First-principles data

| Compound | Space group | Functional | Density of states at the Fermi energy [per eV per atom] |
|---|---|---|---|
| Zr6RhAu | Pm-3 | r2SCAN meta-GGA | 1.26 |
| Hf2NiP | P21/m | r2SCAN meta-GGA | 0.51 |
| Mg6Ag5Au | Cmmm | r2SCAN meta-GGA | 0.26 |
| Ca6Ag2In | Immm | r2SCAN meta-GGA | 0.65 |
| Ba6Au3Sb | P21/m | r2SCAN meta-GGA | 0.59 |
| Ag2AuSiS4 | I-42m | r2SCAN meta-GGA | 0.74 |
| RbCu4Se3 | P4/mmm | r2SCAN meta-GGA | 0.39 |
| LaNiGa6 | P4/mmm | r2SCAN meta-GGA | 0.25 |
| Fe6CoPd | R-3m | r2SCAN meta-GGA | 0.34 |
| CrNi5 | P-62m | r2SCAN meta-GGA | 0.86 |
| Ca4Tl3Sn | P4/mmm | r2SCAN meta-GGA | 0.45 |
| La4AlSn3 | Pmm2 | r2SCAN meta-GGA | 0.52 |